crystal & case & theory & remark & Bader charge of the Sc atom [e] & total Bader charge of the ligands [e] & outward displacement of the Sc atom [Å] & length of the Sc atom's shortest bond to the surface [Å] & number of the Sc atom's remaining bonds to the surface \\
\hline
five-coordinate site of ScF3(100) & top Sc atom (originally bonded to 5 F) carrying 3 tfac (the surface has 3 F fewer; tfac = trifluoroacetylacetonate), 1.62 nm² cell & r2SCAN+rVV10 & a state may be metastable; crowded by its periodic images; includes a rearrangement of the surface & 2.30 & -2.17 & 1.20 & 2.07 & 4 \\